Computed values

Sr<sub>2</sub>H<sub>3</sub>Br in P-3m1, no. 164 was studied in DFT-r2SCAN (remark: without LO-TO splitting), where its top optical phonon equals 1015 cm-1. Hf2V2CN2 in Imm2 was studied in DFT-PBEsol (remark: without LO-TO splitting), where its top optical phonon equals 687 cm-1. B2 ZrCo in Pm-3m, no. 221 was studied in DFT-r2SCAN (remark: not the ground state; without LO-TO splitting), where its top optical phonon equals 194 cm-1. AlTiSc<sub>2</sub>C in P4/mmm, no. 123 was studied in DFT-PBEsol (remark: without LO-TO splitting), where its top optical phonon equals 604 cm-1.